Formula; Case; Method; Remark; Result
gas-phase dissociative ionization e⁻ + c-C4H7F → C4H7⁺ (SMILES [CH]1CCC1) + F + 2 e⁻; parent molecule: fluorocyclobutane; PBE0-D3(BJ)//ωB97X-D3(BJ); -; thermochemical threshold at 0 K 11.80 eV
β-silicon nitride; complex formed by a P-on-Si substitution and a P-on-Si substitution, charge +1, spin 1/2, about C1 symmetry, nucleus: P with 4 N at 1.58 to 1.67 Å, part of the defect, 3.11 Å from the atom with the most spin; hybrid DFT (HSE06); "this charge is never the stable one; the isotropic part lacks core polarization"; "³¹P Fermi contact hyperfine constant 115 MHz; ³¹P dipolar HFC A_dip (A∥ = A_iso + 2A_dip) 16.1 MHz"